Simulation summary

* Nb<sub>5</sub>Te<sub>4</sub>(110) surface (I4/m), Te-terminated, with Nb beneath: r2SCAN meta-GGA mean in-plane tensile surface stress -0.6 N/m
* MoPt<sub>2</sub>(001) surface (Immm), Pt-terminated, with Mo beneath: r2SCAN meta-GGA mean in-plane tensile surface stress 3.6 N/m
* orthorhombic HgO(021) surface, O-terminated, with 2 Hg beneath: r2SCAN+rVV10 mean in-plane tensile surface stress 0.2 N/m
* Bi<sub>2</sub>Ir<sub>2</sub>O<sub>7</sub> pyrochlore(110) surface, terminated by half a layer of BiIr, with 2 O beneath: r2SCAN meta-GGA mean in-plane tensile surface stress -0.9 N/m
* LaCuZr2N4 (Cmcm), (130) surface, ending in half a plane of Cu over LaN: r2SCAN meta-GGA mean in-plane tensile surface stress 2.5 N/m
* Ba2FeNi2N2 (Cmce), (010) surface, ending in Ba over NiN: r2SCAN meta-GGA mean in-plane tensile surface stress 0.2 N/m
* beta-V<sub>2</sub>O<sub>5</sub>(102) surface, O-terminated, with V, O, O, O, 2 O, 2 V, 2 O, V and O beneath: r2SCAN+rVV10 mean in-plane tensile surface stress 0.4 N/m
* ScTi2Sn (Cmcm), (001) surface, ending in ScTi2Sn over ScTi2Sn: r2SCAN meta-GGA mean in-plane tensile surface stress 1.2 N/m
* Sr<sub>2</sub>Sb(101) surface (I4/mmm), terminated by half a layer of Sr, with Sr and Sb beneath: r2SCAN+rVV10 mean in-plane tensile surface stress 0.6 N/m
* MgBeS<sub>2</sub>(102) surface (I-42d), S-terminated, with Mg<sub>2</sub>Be<sub>2</sub>S<sub>2</sub> beneath: r2SCAN meta-GGA mean in-plane tensile surface stress 0.2 N/m
* ZnGa4As4S (R3m), (11-20) surface, ending in ZnGa4As4S over ZnGa4As4S: r2SCAN meta-GGA mean in-plane tensile surface stress 0.5 N/m
* C11b MoGe<sub>2</sub>(001) surface, Ge-terminated, with Mo beneath: r2SCAN meta-GGA mean in-plane tensile surface stress 1.5 N/m
* fergusonite NdNbO<sub>4</sub>(110) surface, NdO-terminated, with O beneath: r2SCAN meta-GGA (remark: 4f levels left out) mean in-plane tensile surface stress 1.5 N/m
* KTe3O6F (R-3), (0001) surface, ending in K over 3 O: r2SCAN meta-GGA mean in-plane tensile surface stress -0.2 N/m
* NdMnB<sub>4</sub>(110) surface (Pbam), NdB-terminated, with B beneath: r2SCAN meta-GGA mean in-plane tensile surface stress 2.4 N/m
* Au2P3 (C2/m), (010) surface, ending in half a plane of Au over 2 P: r2SCAN meta-GGA mean in-plane tensile surface stress 0.1 N/m
* TbNiAl2 (Cmcm), (100) surface, ending in TbNiAl2 over TbNiAl2: r2SCAN meta-GGA mean in-plane tensile surface stress 2.0 N/m
* ScRhSi(101) surface (Pnma), Sc<sub>2</sub>Si-terminated, with Rh beneath: r2SCAN meta-GGA mean in-plane tensile surface stress 0.4 N/m
* Mg<sub>2</sub>CrIr<sub>5</sub>B<sub>2</sub>(110) surface (P4/mbm), terminated by half a layer of Cr, with MgIr<sub>2</sub> beneath: r2SCAN meta-GGA mean in-plane tensile surface stress 2.7 N/m
* AgCuNi<sub>2</sub>F<sub>8</sub>(001) surface (Cmmm), terminated by half a layer of AgF<sub>2</sub>, with Ni beneath: r2SCAN meta-GGA mean in-plane tensile surface stress 1.4 N/m
* In(111) surface (Fm-3m), In-terminated, with In beneath: r2SCAN meta-GGA mean in-plane tensile surface stress 1.4 N/m
* KMnHP<sub>3</sub>O<sub>10</sub>(110) surface (C2/c), terminated by half a layer of MnH, with K beneath: r2SCAN+U mean in-plane tensile surface stress 0.5 N/m
* Hf<sub>3</sub>AlN(010) surface (Cmcm), terminated by half a layer of Al, with 2 Hf beneath: r2SCAN meta-GGA mean in-plane tensile surface stress 1.9 N/m
* D019 MoCo<sub>3</sub>(10-11) surface, MoCo-terminated, with 2 Co beneath: r2SCAN meta-GGA mean in-plane tensile surface stress 1.6 N/m